Compound & Symmetry & experimental value & Method & Maximum atomic magnetic moment μ$_{max}$ [μ_B] & Saturation magnetization [T] & Absolute spin polarisation at the Fermi level [%] & min(E$_{non}$-FM) − E$_{FM}$ [meV per magnetic atom] \\
\hline
hexagonal Ni$_{4}$Fe & P6$_{3}$/mmc, no. 194 & Ni4Fe (Fm-3m): saturation magnetisation = 1.05 T (298 K, bulk) & r2SCAN meta-GGA & 2.87 & 1.23 & 73 & 11 \\